MgLaNi2Si2 (P-3m1) by PBEsol -> bulk modulus B 110 GPa
PdBaAs (P-6m2, #187) by LDA -> bulk modulus B 74 GPa
Ba3Bi2O8 (R-3m) by PBEsol -> bulk modulus B 67 GPa
HfTiMoPd (P4mm, #99) by PBEsol -> bulk modulus B 173 GPa
Al$_{3}$BN$_{2}$P$_{2}$ (Pm, #6) by PET-OMat-S (machine-learned potential) -> bulk modulus B 129 GPa
In$_{2}$AlGaTe$_{4}$ (P1, #1) by r²SCAN -> bulk modulus B 16 GPa
Mo$_{2}$CP (P6$_{3}$/mmc, #194) by PBEsol -> bulk modulus B 218 GPa
CuHg2AlTeS3 (P1) by MACE-MPA-0 (machine-learned potential) -> bulk modulus B 46 GPa
HfTa$_{2}$N (P4/nmm, #129) by PBEsol -> bulk modulus B 228 GPa
Cu$_{4}$In$_{3}$GaO$_{8}$ (P-3m1, #164) by PBEsol -> bulk modulus B 139 GPa
YCu$_{4}$In (F-43m, #216) by PBEsol -> bulk modulus B 118 GPa
Hf2SSeTe2 (Pm) by rVV10 -> bulk modulus B 32 GPa
TaVMoCu (F-43m) by PBEsol -> bulk modulus B 210 GPa
N$_{4}$S$_{5}$ (P2$_{1}$, #4) by rVV10 -> bulk modulus B 13 GPa
AlLaSn (P4/nmm, #129) by MACE-MPA-0 (machine-learned potential) -> bulk modulus B 54 GPa
Ta$_{4}$Pd$_{5}$Pt (Cmmm, #65) by MACE-MPA-0 (machine-learned potential) -> bulk modulus B 196 GPa
Ba2Li3Ge (R-3m) by PET-MAD-S 1.6 (machine-learned potential) (remark: doubtful: it relaxed to a cell whose proportions differ from the given one's by over 8%) -> bulk modulus B 18 GPa
NbNiSn (F-43m) by PBEsol -> bulk modulus B 159 GPa
MgHf$_{2}$Ti (P4/mmm, #123) by PBEsol -> bulk modulus B 82 GPa
LaNbAl$_{4}$ (F-43m, #216) by PBEsol -> bulk modulus B 99 GPa
Cd$_{3}$HgSeTe$_{3}$ (R3m, #160) by PET-OMAD-S (machine-learned potential) -> bulk modulus B 42 GPa
V$_{4}$WRu (Cmmm, #65) by HSE06 -> bulk modulus B 258 GPa
SrCaAuCu (Amm2) by PBEsol -> bulk modulus B 42 GPa
SrMnCoP$_{2}$ (I-4m2, #119) by PET-OMat-S (machine-learned potential) -> bulk modulus B 74 GPa